Computed values

r²SCAN shifted to the HSE06 gap run on Ca2O6PtRh (No. 12) finished: refractive index at 589 nm (at 4° from a) = 2.46, refractive index at 589 nm (along b) = 2.95, refractive index at 589 nm (nearly perpendicular to the ab plane) = 5.17
r²SCAN+rVV10 shifted to the HSE06 gap run on BrO2Ta (No. 63) finished: refractive index at 589 nm (along a) = 2.40, refractive index at 589 nm (along b) = 2.25, refractive index at 589 nm (along c) = 2.32
r²SCAN+rVV10 shifted to the HSE06 gap run on AsCsRb2 (No. 194) finished: refractive index at 589 nm (across c) = 2.34, refractive index at 589 nm (along c) = 2.96
r²SCAN+rVV10 shifted to the HSE06 gap run on Ga2AlTe3 (C2/m) finished: refractive index at 589 nm (at 35° from a) = 3.19, refractive index at 589 nm (along b) = 3.26, refractive index at 589 nm (at 51° from c) = 3.38
r²SCAN shifted to the HSE06 gap run on O4PdTi (No. 109) finished: refractive index at 589 nm (across c) = 3.05, refractive index at 589 nm (along c) = 3.24
r²SCAN shifted to the HSE06 gap run on AlF6LiMg (No. 150) finished: refractive index at 589 nm (across c) = 1.39, refractive index at 589 nm (along c) = 1.38
r²SCAN+U shifted to the HSE06 gap run on FeMnNb4O12 (No. 4) finished: refractive index at 589 nm (at 3° from c) = 2.35, refractive index at 589 nm (nearly perpendicular to the bc plane) = 2.45, refractive index at 589 nm (along b) = 2.48
r²SCAN shifted to the HSE06 gap run on Pa2O5 (C2/c) finished: refractive index at 589 nm (along c) = 1.98, refractive index at 589 nm (along b) = 2.04, refractive index at 589 nm (perpendicular to the bc plane) = 2.10
r²SCAN+rVV10 shifted to the HSE06 gap run on CeK2S6Sb2 (No. 12) finished: refractive index at 589 nm (perpendicular to the ab plane) = 2.48, refractive index at 589 nm (along b) = 3.52, refractive index at 589 nm (along a) = 3.53
r²SCAN shifted to the HSE06 gap run on K3NaO6Th2 (No. 15) finished: refractive index at 589 nm (perpendicular to the ab plane) = 1.77, refractive index at 589 nm (along a) = 1.83, refractive index at 589 nm (along b) = 1.83
r²SCAN shifted to the HSE06 gap run on Ba4MgN6Si2 (No. 70) finished: refractive index at 589 nm (along a) = 2.41, refractive index at 589 nm (along b) = 2.36, refractive index at 589 nm (along c) = 2.45
r²SCAN+rVV10 shifted to the HSE06 gap run on F6H2Rh (No. 15) finished: refractive index at 589 nm (at 36° from a) = 1.62, refractive index at 589 nm (along b) = 1.79, refractive index at 589 nm (at 29° from c) = 1.86
r²SCAN+rVV10 shifted to the HSE06 gap run on InLaSe4Sr2 (No. 10) finished: refractive index at 589 nm (nearly perpendicular to the bc plane) = 2.79, refractive index at 589 nm (along b) = 2.89, refractive index at 589 nm (at 5° from c) = 3.30
r²SCAN shifted to the HSE06 gap run on O7P2Sb (No. 14) finished: refractive index at 589 nm (along b) = 1.72, refractive index at 589 nm (at 25° from c) = 1.72, refractive index at 589 nm (at 25° from a) = 1.74
r²SCAN+rVV10 shifted to the HSE06 gap run on Cs3LaSe6Y2 (No. 12) finished: refractive index at 589 nm (perpendicular to the ab plane) = 2.33, refractive index at 589 nm (along b) = 2.42, refractive index at 589 nm (along a) = 2.42
r²SCAN shifted to the HSE06 gap + spin-orbit coupling run on BiRbS3Zn (No. 11) finished: refractive index at 589 nm (at 17° from c) = 2.50, refractive index at 589 nm (at 32° from a) = 2.94, refractive index at 589 nm (along b) = 3.07
r²SCAN+U shifted to the HSE06 gap run on La5Mo4O16 (No. 1) finished: refractive index at 589 nm (at 50° from b) = 2.42, refractive index at 589 nm (at 40° from a) = 2.58, refractive index at 589 nm (at 25° from c) = 2.68
r²SCAN shifted to the HSE06 gap run on CuHfInSSe2 (No. 63) finished: refractive index at 589 nm (along a) = 3.65, refractive index at 589 nm (along b) = 3.53, refractive index at 589 nm (along c) = 4.09
r²SCAN+rVV10 shifted to the HSE06 gap run on HI2Np (No. 8) finished: refractive index at 589 nm (perpendicular to the ab plane) = 2.34, refractive index at 589 nm (along b) = 2.34, refractive index at 589 nm (along a) = 2.38
r²SCAN shifted to the HSE06 gap run on Ag2Cl6HgMg (No. 146) finished: refractive index at 589 nm (across c) = 2.03, refractive index at 589 nm (along c) = 1.97
r²SCAN shifted to the HSE06 gap run on Cu2Ho2O2SSe (No. 99) finished: refractive index at 589 nm (across c) = 2.74, refractive index at 589 nm (along c) = 2.60
r²SCAN+rVV10 shifted to the HSE06 gap run on HgRb2STe (No. 11) finished: refractive index at 589 nm (along c) = 1.95, refractive index at 589 nm (perpendicular to the bc plane) = 2.54, refractive index at 589 nm (along b) = 3.20
r²SCAN+rVV10 shifted to the HSE06 gap run on C16H18Cl2N2OZn (No. 2) finished: refractive index at 589 nm (at 53° from c) = 1.67, refractive index at 589 nm (at 13° from a) = 1.78, refractive index at 589 nm (at 37° from c) = 2.14
r²SCAN shifted to the HSE06 gap run on AcCaO6Pu (No. 163) finished: refractive index at 589 nm (across c) = 2.23, refractive index at 589 nm (along c) = 2.16
r²SCAN shifted to the HSE06 gap run on H8IrLaLi2 (No. 147) finished: refractive index at 589 nm (across c) = 2.32, refractive index at 589 nm (along c) = 2.39
r²SCAN+rVV10 shifted to the HSE06 gap run on As2S5 (No. 43) finished: refractive index at 589 nm (along a) = 2.50, refractive index at 589 nm (along b) = 2.81, refractive index at 589 nm (along c) = 2.36; vs experimental value: As2S5 (amorphous): refractive index 2.2 (at 633 nm)
r²SCAN shifted to the HSE06 gap run on AlAsO6Sn (No. 163) finished: refractive index at 589 nm (across c) = 1.95, refractive index at 589 nm (along c) = 1.92
r²SCAN+rVV10 shifted to the HSE06 gap run on BiSeTe (No. 12) finished: refractive index at 589 nm (at 21° from a) = 4.70, refractive index at 589 nm (along b) = 4.83, refractive index at 589 nm (at 54° from c) = 5.06
r²SCAN+U shifted to the HSE06 gap run on Co4InO8 (No. 12) finished: refractive index at 589 nm (at 20° from c) = 2.39, refractive index at 589 nm (along b) = 2.65, refractive index at 589 nm (at 12° from a) = 3.08
r²SCAN+U shifted to the HSE06 gap run on NaAlVCl6 (P-31c) finished: refractive index at 589 nm (across c) = 1.78, refractive index at 589 nm (along c) = 1.74
r²SCAN shifted to the HSE06 gap run on AuC2Cs (No. 123) finished: refractive index at 589 nm (across c) = 1.74, refractive index at 589 nm (along c) = 2.62
r²SCAN shifted to the HSE06 gap run on In2O6Te (No. 150) finished: refractive index at 589 nm (across c) = 1.99, refractive index at 589 nm (along c) = 1.96